Calculated properties

| compound | space group | system | functional | remark | specific surface energy [J/m²] |
|---|---|---|---|---|---|
| CNCl | Pmmn | (130) surface | r2SCAN+rVV10 | - | 0.11 |
| (101̄)-oriented triclinic La₂MgGeO₆ surface | P1̄ | - | r²SCAN | may be polar | 1.26 |